First-principles data

crystal; system; method; mean Bader charge of V [e]; mean Bader charge of Hf [e]; mean Bader charge of O [e]; mean Bader charge of N [e]
polar orthorhombic HfO2 (space group Pca2_1) with 3.12% of the cations replaced by V and 1.56% of the anions replaced by N; zero pressure, one Hf31VO63N SQS; r2SCAN+rVV10; 2.19; 2.73; -1.36; -1.18